crystal & functional & zone-center transverse-optic mode frequency ω$_{TO}$ [cm-1] & lab value \\
\hline
cubic gallium nitride & LDA & 553 & zone-centre TO phonon = 555 cm⁻¹ (zincblende, 298 K, Raman) \\